First-principles data

SevenNet-l3i5 (machine-learned potential) gives the (101) surface plane of NaBi [#123] (8.5 Å slab) a surface energy σ of 0.27 J m-2.
PBE predicts that the (110) surface plane of RuNiAl3 [#107] (6.5 Å slab) (remark: doubtful: it includes the strain energy of another functional's geometry) has a surface energy σ of 1.57 J m-2.